Calculated properties

| compound | space group | system | method | r_min(Li–Se), charge state q = +1 [Å] |
|---|---|---|---|---|
| alpha-GeSe | Pnma | interstitial Li (Li_i) | HSE06 | 2.44 |